Simulation summary

α-quartz SiO2, As–Ge complex (As(Si)–Ge(Si)), charge -1, atom: Ge with 4 O at 1.72 to 1.75 Å, part of the defect by r²SCAN ΔSCF (remark: such values missed their lab check) => Ge 2p binding energy minus that of germanium substituting for silicon in charge state 0 -1.16 eV, initial-state contribution to the Ge 2p core-level shift relative to substitutional Ge on the Si site in charge state 0 -1.03 eV, final-state relaxation contribution to the Ge 2p BE shift (reference: Ge on the Si sublattice at charge 0) -0.13 eV